Within TASK, H interstitial near the a-Al₂O₃/β-Ga₂O₃(2̄01) interface (4.3 Å into the β-Ga2O3 from interface 1, bonded to 1 O at charge +1, bonded to 2 Ga at charge -1) (remark: one site in one model; shallow levels aren't counted) is found to have a stable charge with the Fermi level at the VBM of β-Ga₂O₃ of 1 e and a stable charge state q for EF at conduction-band minimum of β-Ga₂O₃ of -1 e.